Compound & Space group & Theory & zz component of the P electric-field-gradient tensor in its principal axis system [×10²¹ V/m²] & Quadrupole asymmetry parameter for phosphorus \\
\hline
sarcopside-type Co₃(PO₄)₂ & P2₁/c, #14 & r²SCAN+U & 2.38 & 0.22 \\